aqueous reaction Si(NHSiH3)(OH)2-NHSiH3 + HF + H3O⁺ (Si–N cleavage, silicon nitride cluster model), microsolvated by 3 additional H2O, c(preassociated etchant) = 1 mol/L, associative path | r2SCAN-D4/SMD//B3LYP-D4 (remark: this method missed its lab check; no saddle was found, so a constrained structure stands in for it) | Gibbs energy of the third transition state relative to the separated reactants (Si-N breaks, 25 °C): -9.5 kJ/mol
zircon-type HfSiO4, v_O, ground-state configuration in each charge state | DFT (r2SCAN) (remark: not checked against measurements) | lowest principal value of the elastic dipole (positive if it expands the crystal) (charge +2, Fermi level at the valence band top): -5.0 eV | middle principal value of the elastic dipole (positive if it expands the crystal) (charge +2, Fermi level at the valence band top): 1.5 eV | highest principal value of the elastic dipole (positive if it expands the crystal) (charge +2, Fermi level at the valence band top): 11.6 eV
Ti2CN [I41/amd], H trapped at a vacancy of Ti, H next to 1 C | DFT (r2SCAN) | shortest H-C distance: 1.11 Å | distance of H from the nearest ideal Ti site (a vacated one): 1.05 Å
C [Fd-3m], Sn on C's site | hybrid DFT (HSE06) | distance from the Sn atom to its nearest neighbour, C (charge +1): 1.87 Å | displacement of the Sn atom from the lattice site (charge +1): 0.01 Å
gaseous (1,3-cyclohexadiene)(methylcyclopentadienyl)iridium (Ir(MeCp)(chd)), Ir atom (bonded to 9 C), isolated molecule | PBEsol ΔSCF on r2SCAN+rVV10 geometries (remark: its lab check passed, but lacked some of these elements; its calibration, in a metal, may not carry over; less sure for a transition metal in a compound) | core-level Ir 4f7/2 binding energy (from the vacuum level, calibrated to one measured line): 66.57 eV
Al3Y [P63/mmc, No. 194], Y-rich by 0.2 at.% | PBEsol + dilute-defect thermodynamics (remark: the same calculation in r2SCAN missed its lab check on diffusion in compounds) | effective activation energy at 300 °C of diffusion by the Al vacancy, formation plus migration (in the basal plane): 2.82 eV | effective activation energy at 300 °C of diffusion by the Al antisite-vacancy pair, formation plus migration (in the basal plane): 10.80 eV | effective activation energy at 300 °C of diffusion by the Y antisite-vacancy pair, formation plus migration (in the basal plane): 2.33 eV | effective activation energy at 300 °C of diffusion by the Al interstitial, formation plus migration (in the basal plane): 3.92 eV
h-BN [P63/mmc], Hf on B's site | hybrid DFT (HSE06) (remark: this method missed its lab check on levels) | zero phonon line (hole capture at charge 0): 3.88 eV | relaxation energy (hole capture at charge 0): 0.89 eV | mean phonon energy (hole capture at charge 0): 107 meV | lower bound on the Huang Rhys factor (hole capture at charge 0): 8.4 | classical barrier to nonradiative capture (hole capture at charge 0): 2.50 eV | emission peak if radiative (hole capture at charge 0): 2.99 eV
amorphous In-Zn oxide (In:Zn = 1:1), Zn atom (bonded to 4 O; 3.85 Å from the defect) at interstitial H (charge +1; as a hydroxyl; nearest metals In at 2.5 Å, In at 2.7 Å, In at 2.7 Å, Zn at 2.8 Å and Zn at 2.9 Å) | DFT (r2SCAN) (remark: not checked against measurements; a learned potential made the glass; includes a lasting rearrangement of the glass; without the cell's charged background, about 0.2 eV higher per unit of positive charge; with the core hole its sign may differ) | initial-state Zn 1s binding-energy shift (relative to its element's mean in the defect-free film): -0.09 eV | initial-state Zn 1s binding-energy shift (relative to the same atom without the defect): -0.08 eV
aqueous species AuCl2⁻, linear structure, 2S + 1 = 1 | ωB97M-V/SMD//B3LYP-D4 with no outer waters | Wiberg bond order from Au to Cl: 0.43
interstitial H in amorphous In-Ga-Zn-O with an In:Ga:Zn atomic ratio of 2:1:1, 171-atom cell, configuration 4 | HSE06 + transition-state theory with r2SCAN prefactors (remark: a learned potential made the glass; the activation energy is too high, to judge by measurements) | log10 of the defect's diffusivity in cm²/s (charge +1, at 100 °C): -16.2 | log10 of the defect's diffusivity in cm²/s (charge +1, at 200 °C): -13.4 | log10 of the defect's diffusivity in cm²/s (charge +1, at 300 °C): -11.6 | log10 of the defect's diffusivity in cm²/s (charge +1, at 400 °C): -10.3
the reaction Co(acac)* + H* → Co* + Hacac* on Co(0001), Hacac: acetylacetone (enol), acac: acetylacetonate | harmonic transition-state theory on RPBE//rev-vdW-DF2 (remark: only an estimate, as no saddle converged) | log10 of the forward rate constant in s⁻¹ (200 °C, per site at unit coverages): -1.9 | log10 of the forward rate constant in s⁻¹ (300 °C, per site at unit coverages): 0.7 | log10 of the forward rate constant in s⁻¹ (400 °C, per site at unit coverages): 2.5 | log10 of the backward rate constant in s⁻¹ (300 °C, per site at unit coverages): 8.1
Si(100)-(2×1) with every dimer capped by one NH2 and one H, the NH2 groups aligned on one side of the row, Hf atom (in Cl3Hf; bonded to 3 Cl, and to 2 N of the surface) of the adsorbed product of the step N-H* + HfCl4 → N-HfCl3* + HCl, surface concentration Γ = 0.85 nm⁻² | r2SCAN ΔSCF on r2SCAN+rVV10 geometries (remark: not checked against measurements; the product may have lower forms; less sure, as electrons probably drifted into a level that the hole pulls down; less sure for a transition metal in a compound) | core-level Hf 4f7/2 binding-energy shift (relative to Hf bonded to 4 Cl in gaseous HfCl4): -3.49 eV | final-state (screening) part of the Hf 4f7/2 shift (relative to Hf bonded to 4 Cl in gaseous HfCl4): -1.68 eV